Calculated properties

## perovskite (BaTiO$_3$)_8 containing 2 substitutional Pb at Ba positions, SG Cm, 1 SQS, stress = 0, pseudocubic a ≤ b ≤ c
DFT (PBEsol) results
remark: not checked against measurements; the cell is polar, so this may be a frozen ferroelectric's response; includes local shifts around the defects
ionic dipole moment per unit volume from formal charges: 28.1 μC cm⁻²

## rock-salt-structured MgO with Mg-site Be substitution (4 in 16 f.u.), one quasi-random cell, (001) film clamped to the lattice of NbN, space group P1, pseudocubic axes a ≤ b
r2SCAN+rVV10 results
remark: not checked against measurements; the rock-salt cell is far from its ideal form; the film keeps a shear from its dopants' order; includes local shifts around the defects
ionic dipole moment per unit volume from formal charges: 5.9 μC cm⁻²